DFT results

Q: What does PBEsol ΔSCF on HSE06 geometries give for an N atom (bonded to 4 Si at 1.79 to 2.02 Å; 5.9 Å from the defect's centre; 1.7 Å into the amorphous Si4O5N2 from the interface) at a Si vacancy (charge 0; 1.8 Å into the Si from the interface) in a stack of Si4O5N2/Si(001) (remark: atoms' shifts narrowly missed their lab check; one small model of the interface; atoms move off their sites)?
A: The final-state term in ΔEB(N 1s), taking the interior mean of the defect-free amorphous Si4O5N2 as zero is -0.79 eV.

Q: What does PBEsol ΔSCF on HSE06 geometries give for an N atom (bonded to 3 Ga at 1.97 to 2.02 Å and 1 Al at 2.04 Å; 2.6 Å from the defect's centre; 0.7 Å into the Al0.25Ga0.75N from the interface at the N face (000-1) of Al0.25Ga0.75N) at an O vacancy (charge +2; 1.1 Å into the amorphous Al2O3 from the interface at the N face (000-1) of Al0.25Ga0.75N) in a stack of Al2O3/Al0.25Ga0.75N(0001) (remark: atoms' shifts narrowly missed their lab check; one small model of the interface; the glass has partly ordered; includes a wider rearrangement of the stack)?
A: The screening contribution to the N 1s core-level shift, referenced to the average inside the Al0.25Ga0.75N without the defect is -0.18 eV.

Q: What does r²SCAN ΔSCF on r²SCAN+rVV10 geometries give for a surface N atom (bonded to 2 H and Al, and to Al of the adsorbate; accepting an H bond from N, donating 2 H bonds to N; 0.1 Å above the adsorbate-free surface's top heavy atom) beside intact adsorbed AlMe2Cl on AlN(0001) with 75% NH2 and 25% NH3 on the top-layer Al sites (coverage 1.00 per nm²) (remark: its lab check passed, but had no case like this; the slab has an unscreened polarization field)?
A: The final-state contribution to the N 1s core-level shift relative to the substrate peak is 0.66 eV.

Q: What does PBEsol ΔSCF on HSE06 geometries give for an N atom (bonded to 3 Si at 1.71 to 1.78 Å; 3.4 Å from the defect's centre; 3.7 Å into the amorphous Si3N4 from the interface) at an N vacancy (charge -3; 5.8 Å into the amorphous Si3N4 from the interface) in a stack of SiO2 on the Si3N4 substrate (remark: atoms' shifts narrowly missed their lab check; one small model of the interface; atoms move off their sites)?
A: The final-state term in ΔEB(N 1s), taking the interior mean of the defect-free amorphous Si3N4 as zero is -0.05 eV.